DFT results

1. α-cristobalite SiO2(101) with 4.9 single silanols per nm², C atom (in C2H6NSi; bonded to 3 H and N) of the adsorbed product of the step O-SiH(NMe2)2* → O-SiH(NMeCH2)* + HNMe2 (earlier: SiH(NMe2)3 binds at O-H and loses NMe2 as HNMe2), coverage 0.61 per nm²: r²SCAN ΔSCF on r²SCAN+rVV10 geometries (remark: its lab check passed, but had no case like this; the product may have lower forms) C 1s binding energy (referenced to the vacuum level of the adsorbate-free surface, calibrated to one measured line) 291.39 eV
2. bare Mo(110) surface, C atom (in C4O4W; bonded to O and W, and to 3 Mo of the surface; one of 3 alike) of the adsorbed product of the step W(CO)5* → W(CO)4* + CO* (earlier: W(CO)6 dissociates at its bond to CO), coverage 0.89 per nm²: PBEsol ΔSCF on r²SCAN+rVV10 geometries (remark: its lab check passed, but had no case like this; the product may have lower forms) carbon 1s electron binding energy below the Fermi level after calibration against a single experimental peak 284.83 eV
3. bare Ir(111), C atom (in C8H13Pt; bonded to 3 C) of the adsorbed product of the step Pt(MeCp)Me3 → Pt(MeCp)Me2* + Me*, coverage 0.98 per nm²: RPBE ΔSCF on r²SCAN+rVV10 geometries (remark: its lab check passed, but had no case like this; the product may have lower forms) carbon 1s electron binding energy below the Fermi level after calibration against a single experimental peak 283.47 eV
4. AlN(10-10) slab with each top Al terminated by a single NH$_{2}$ and each top N by a single H, C atom (in C9H24HfN3; bonded to 2 H, N and C; one of 3 alike) of the adsorbed product of the step N-H* + Hf(NEtMe)4 → N-Hf(NEtMe)3* + HNEtMe, coverage 1.08 per nm²: HSE06 ΔSCF on r²SCAN+rVV10 geometries (remark: its lab check passed, but had no case like this; the product may have lower forms) C 1s binding energy (referenced to the vacuum level of the adsorbate-free surface, calibrated to one measured line) 289.27 eV
5. gaseous di-sec-butylamine (HNsBu2), C atom (bonded to H, N and 2 C; one of 2 alike), isolated molecule: r²SCAN ΔSCF on r²SCAN+rVV10 geometries C 1s core-electron binding energy (CEBE) relative to vacuum after calibration to a single measured line 290.98 eV, shift in C 1s core ionisation energy relative to carbon attached to 4 H in CH$_{4}$ gas 0.14 eV, C 1s XPS shift due to initial-state effects, relative to C with 4 bonded H neighbors in CH$_{4}$ vapor 1.23 eV, final-state effect on the C 1s core-electron binding energy shift from C bonded to 4 H in gaseous CH$_{4}$ -1.09 eV
6. bare Rh(111) surface, C atom (bonded to 3 H and N; one of 8 alike) of intact adsorbed Zr(NMe2)4, coverage 1.01 per nm²: RPBE ΔSCF on r²SCAN+rVV10 geometries (remark: its lab check passed, but had no case like this) carbon 1s electron binding energy below the Fermi level after calibration against a single experimental peak 285.33 eV
7. unpassivated germanium (100) in the p(2×2) tilted-dimer structure, C atom (in C2H6In; bonded to 3 H and In; one of 2 alike) of reacted InMe3 (split into C2H6In (on Ge) and CH3 (on Ge)), coverage 0.78 per nm²: PBEsol ΔSCF on r²SCAN+rVV10 geometries (remark: its lab check passed, but had no case like this; other products may be lower) C 1s binding energy (referenced to the vacuum level of the adsorbate-free surface, calibrated to one measured line) 288.51 eV
8. GaAs(110) (clean surface), C atom (in C2H6N; bonded to 3 H and N; one of 2 alike) of the adsorbed product of the step Hf(NMe2)4 → Hf(NMe2)3* + NMe2*, coverage 0.74 per nm²: PBEsol ΔSCF on r²SCAN+rVV10 geometries (remark: its lab check passed, but had no case like this; the product may have lower forms) C 1s binding energy (referenced to the vacuum level of the adsorbate-free surface, calibrated to one measured line) 290.01 eV